| formula | symmetry | case | method | remark | result |
|---|---|---|---|---|---|
| Si3H8 adsorbed on Si-terminated CoSi2(111) carrying 4.0 preadsorbed C5H5 per nm² | - | 1.49 nm² cell | RPBE//rev-vdW-DF2 | the same calculation in rev-vdW-DF2 missed its lab check on clean surfaces; the layer has a lower arrangement that the search missed | ΔE_ads (negative for stable adsorption) 0.29 eV |
| atomic O adlayer on Al-terminated Ni2Al3(10-11) | - | 1.21 nm² cell | r²SCAN+rVV10//rev-vdW-DF2 | not checked against measurements; the surface itself rearranges; lies above a mixture of thinner and denser layers in rev-vdW-DF2 | mean formation energy per adsorbate at 8.3 per nm², against O2(g) -4.54 eV; mean formation energy per adsorbate at 10.8 per nm², against O2(g) -4.52 eV |
| 4H-carborundum | - | Cl–C complex (Cl_{C}–C_{Si}), 4H polytype, charge 0, spin 1/2, on the hexagonal site of C and the quasi-cubic site of Si, about Cs symmetry, nucleus: Si with 3 C at 1.83 Å, 1 Cl at 2.51 Å and 2 Si at 2.64 to 2.65 Å, with the most spin | HSE06 | - | N↑ − N↓ in the atom's Voronoi cell 0.328 electrons; s contribution to the site's PAW-sphere spin magnetisation 0.016 electrons; net p-electron spin within the atom's projector augmented-wave sphere 0.135 electrons; d contribution to the site's PAW-sphere spin magnetisation 0.016 electrons |
| amorphous multicomponent oxide with In, Ga and Zn cations in a mole ratio of 3:2:1 | - | O atom (bonded to 2 In, 1 Ga and 1 Zn; 3.57 Å from the defect) at interstitial H (charge +1; as a hydroxyl; nearest metals Ga at 2.4 Å, Zn at 2.7 Å, In at 2.7 Å, Ga at 2.8 Å and In at 3.2 Å) | r2SCAN | such values missed their lab check; a learned potential made the glass | ¹⁷O C_Q -2.69 MHz; quadrupole asymmetry parameter η 0.14 |
| amorphous multicomponent oxide with In, Ga and Zn cations in a mole ratio of 2:1:3 | - | In atom (bonded to 4 O at 2.04 to 2.17 Å), defect-free, quenched sample 3 | r²SCAN with semicore states | such values missed their lab check, which had only other elements; a learned potential made the glass | C_Q (e²qQ/h) of ¹¹⁵In 200 MHz |
| a Mo vacancy near the interface of amorphous SiO2 on monolayer MoS2 | - | 3.1 Å into the monolayer MoS2 from interface 2, at a site bonded to 6 S | HSE06+D3(BJ) | one site in one model; the carrier is trapped on other atoms nearby; this method missed its lab check | vertical level for charge -1 → -2 above the VBM of monolayer MoS2 1.65 eV; reorganisation energy released in charge state -2 after vertical charge transition from -1 0.12 eV; vertical level for charge -2 → -1 above the VBM of monolayer MoS2 1.29 eV; reorganisation energy released in charge state -1 after vertical charge transition from -2 0.24 eV; offset ΔQ of the potential energy minima in the configuration coordinate diagram, -1/-2 3.3 amu^½ Å |
| fluorinated m-HfO2(-111), F areal density 18.3 × 10¹⁴ cm⁻² | - | reaction Hf* + NMe3(g) → Hf(NMe3)* at a top Hf atom (originally bonded to 6 F; already out on the surface, 6.3 Å from its lattice site), in a rebuilt form of the surface, 1.31 nm² cell | rev-vdW-DF2//r²SCAN+rVV10 | not checked against measurements; the surface has many rebuilt forms, and lower ones may exist; the surface is metastable, as it has a lower form | reaction energy for uptake of the ligand -1.62 eV |
| magnesium zinc selenide MgZn3Se4 | P-43m, cubic | Bi dopant on a Mg site (Bi_{Mg}), an ordered alloy | DD-RSH-CAM | spin-orbit coupling matters here, and is left out; a lower state may be missing | trap level E_t − E_v (0/+1) 2.64 eV; trap depth E_c − E_t (0/+1) 0.73 eV; trap level E_t − E_v (-1/0) 3.13 eV; trap depth E_c − E_t (-1/0) 0.25 eV |
| Fe replacing In near the interface of an amorphous HfO2 layer on amorphous In3GaZn2O8 | - | 0.7 Å into the amorphous In3GaZn2O8 from interface 2, at a site bonded to 6 O | r2SCAN | one site in one model; shallow levels aren't counted; includes a wider rearrangement of the stack | stable charge state at the a-In3GaZn2O8 VBM 1 e; q(E_F = E_CBM), a-In3GaZn2O8 0.00 e |
| amorphous GaZnO_x (Ga/Zn = 1/1) | - | Zn atom (bonded to 4 O; 3.91 Å from the defect) at interstitial H (charge -1; as H on metal; nearest metals Zn at 1.6 Å, Zn at 1.6 Å, Ga at 2.7 Å, Ga at 3.0 Å and Ga at 3.4 Å) | HSE06 on r²SCAN geometries | such values missed their lab check; a learned potential made the glass; usually not the lowest form at this charge; includes a lasting rearrangement of the glass | ⁶⁷Zn NQCC (C_Q) 12.7 MHz |
| bare Ta(110) surface | - | surface Ta atom (bonded to 2 H and 10 Ta, and to Si of the adsorbate; 0.1 Å above the adsorbate-free surface's top heavy atom) beside reacted SiH4 (split into SiH (on Ta) and 3 × H (on Ta)), coverage 0.81 per nm² | RPBE ΔSCF on r²SCAN+rVV10 geometries | its lab check passed, but had no case like this; other products may be lower | E_B(Ta 4f7/2) (E_F = 0, calibrated to one experimental line) 22.29 eV; XPS chemical shift of Ta 4f7/2 from the substrate component 0.73 eV |
| Al2O3 on (0001) Al0.25Ga0.75N | - | N atom (bonded to 2 Al at 1.89 to 1.90 Å and 2 Ga at 1.96 to 1.97 Å; 3.2 Å from the defect's centre; 4.1 Å into the Al0.25Ga0.75N from the interface at the Ga face (0001) of Al0.25Ga0.75N) at an N vacancy (charge 0; spin moment 1 μB; 4.0 Å into the Al0.25Ga0.75N from the interface at the Ga face (0001) of Al0.25Ga0.75N) in a stack | PBEsol ΔSCF on HSE06 geometries | atoms' shifts narrowly missed their lab check; one small model of the interface; the glass has partly ordered; the mean of any spin-split line | change in the same atom's N 1s binding energy on introducing the defect -0.20 eV |
| slab of Ge(111) whose top-layer atoms are each capped with one H | - | etch step (*Ge)3Ge(OCH3) + H2O(g) → (*Ge)2Ge(OCH3)(OH) + *GeH (H2O breaking the Ge-Ge back bond), 1.25 nm² cell | HSE06-D3(BJ)//r²SCAN+rVV10 | its k-points omit Γ, so the gap may be too wide | calculated electronic band gap of the thin slab prior to the step, with surface states included 1.82 eV; E_HOMO − E_vac of the slab before reaction -4.85 eV; energy of the lowest unoccupied state of the initial slab, referenced to vacuum -3.03 eV; calculated electronic gap of the thin slab model at the TS geometry, counting surface states 1.79 eV; calculated gap between the highest occupied and lowest unoccupied levels of the thin slab with adsorbed products, including surface states 1.81 eV |
| amorphous Ga2O3 | - | Ga atom (bonded to 5 O at 1.88 to 2.00 Å), defect-free, quenched sample 6 | r²SCAN with semicore states | such values missed their lab check; a learned potential made the glass | C_Q(⁷¹Ga) 8.1 MHz |
| amorphous SiO2 with 4.1×10¹⁴ F atoms/cm² | - | etch step (*O)2SiF2 + Cl2(g) → (*O)SiClF2 + *OCl (Cl2 breaking the Si-O back bond; once the site has reacted with 1 HF), at a site where one Si atom starts bonded to F at 1.56, F at 1.57, O at 1.60, O at 1.60 Å, 1.45 nm² cell | r²SCAN+rVV10 | not checked against measurements; one patch of a glass that a learned potential made; one site of one small amorphous model; the surface is metastable, as it has a lower form | ΔE_ads before reaction (negative if bound) -0.32 eV; E(product) − E(separated reactants) 1.22 eV; best-site reaction energy, ΔE_r, with the separated reactants as the zero of energy 0.95 eV |
| interstitial O near the interface of amorphous HfO2 on amorphous InGa3Zn2O8 | - | 0.1 Å into the amorphous HfO2 from interface 2, bonded to 1 In + 2 O at charge +2, bonded to 2 Ga + 1 In + 1 Zn at charge -2 | HISS | one site in one model; the defect moves or rebonds away from this site; its depth differs with its charge; the same calculation in HSE06 missed its lab check | Hubbard U of the defect level, U_eff, with q = +1 as the middle charge state 0.66 eV; Hubbard U of the defect level, U_eff, with q = 0 as the middle charge state 1.90 eV |
| rutile tin(IV) oxide | P4_2/mnm, tetragonal | As dopant on an O site (As_{O}) | DD-RSH-CAM | - | d_min(As–O), q = +7 1.76 Å; As displacement from the ideal lattice site, charge state +7 2.23 Å |
| SiHCl3 on Ni/Si-terminated NiSi(111) with 0.6 iPr-dad nm⁻² preadsorbed | - | 1.54 nm² cell, iPr-dad: 1,4-diisopropyl-1,4-diazabutadiene | optB88-vdW//rev-vdW-DF2 | the same calculation in rev-vdW-DF2 missed its lab check on clean surfaces | ΔE_ads (negative for stable adsorption) -0.65 eV |
| Cl segregated at the Σ5 (210)[001] symmetric tilt grain boundary in fcc Au | - | substituting on the most compressed Au site, one solute atom per 0.76 nm² | r2SCAN | this method missed its lab check | E_seg vs. substitutional solute in bulk Au (E_seg < 0: segregation favored) -0.06 eV |
| amorphous GaZnO_x (Ga/Zn = 1/2) | - | O atom (bonded to 4 Zn; 3.73 Å from the defect) at an O vacancy holding two H (charge +2; as one H on metal and a hydroxyl; the missing O was bonded to 1 Ga and 3 Zn; nearest metals Ga at 1.7 Å, Zn at 2.3 Å, Zn at 2.8 Å, Zn at 3.0 Å and Zn at 3.4 Å) | r2SCAN | not checked against measurements; a learned potential made the glass; without the cell's charged background, about 0.2 eV higher per unit of positive charge; with the core hole its sign may differ | initial-state O 1s core-level binding energy shift relative to the O average in the defect-free film 0.15 eV; O 1s binding energy shift in the initial-state approximation, relative to the same atom without the defect 0.24 eV |
| amorphous In-Ga-Zn oxide (In:Ga:Zn = 3:1:1) | - | Zn atom (bonded to 3 O; to 4 O without the defect; 1.99 Å from the defect) at an O vacancy with one H 3.9 Å away (charge -1; as H on metal; the missing O was bonded to 2 In and 1 Zn; the metals nearest to the vacant site are Ga at 1.1 Å, Zn at 1.8 Å, Zn at 2.0 Å, In at 3.3 Å and Zn at 3.4 Å) | LAK on r²SCAN geometries | such values missed their lab check; a learned potential made the glass; it may ionize in a larger cell; metals trap two of the electrons, and in HSE06 such forms are almost never as stable as charge +1 | ⁶⁷Zn NQCC (C_Q) 36.7 MHz |
| cleavage of the In–P bond by aqueous OH⁻ in the In(OH)2(H2O)-PH2 cluster model of InP | - | 6 further explicit waters, etchant at 1 mol/L, hydrolysis | LC-ωPBE-D3(BJ)/SMD//B3LYP-D4 | this method missed its lab check; includes the metal's uptake of water; the metal may hold too few waters | G(reactant complex) − G(separated reactants) at 25 °C -46.4 kJ mol⁻¹; Gibbs energy of the first transition state relative to the separated reactants, In-P breaks, 25 °C 54.0 kJ mol⁻¹; G(INT) − G(separated reactants), bond broken, no new non-aqua group on the metal, 25 °C 45.8 kJ mol⁻¹; Gibbs energy ΔG of transition state 2 (transfer of hydrogen) relative to the infinitely separated reactants at 25 °C 47.1 kJ mol⁻¹; Gibbs free energy of the product complex relative to the separated reactants at 25 °C -20.9 kJ mol⁻¹ |
| alpha-aluminum(III) oxide | R-3c, rhombohedral | La dopant on an Al site (La_{Al}), in its lowest form at each charge | DD-r²SCAN | not checked against measurements | trap level E_t − E_v (0/+1) 1.71 eV; shift per unit pressure of the (+1/0) defect level measured from the valence band edge, E_T − E_V -5 meV/GPa; pressure derivative of the (+1/0) level depth below the conduction-band minimum 55 meV/GPa |
| gaseous BMe2(CH2SiMe3) | - | name: dimethyl(trimethylsilylmethyl)borane | binary-encounter-Bethe (BEB) theory on G0W0 levels//ωB97X-D3(BJ) | not checked against measurements | total electron-impact ionization cross section at 12 eV 0.653 Å²; total electron-impact ionization cross section at 15 eV 3.08 Å²; total electron-impact ionization cross section at 20 eV 9.20 Å²; total electron-impact ionization cross section at 30 eV 17.6 Å²; total electron-impact ionization cross section at 50 eV 23.8 Å²; total electron-impact ionization cross section at 70 eV 24.8 Å² |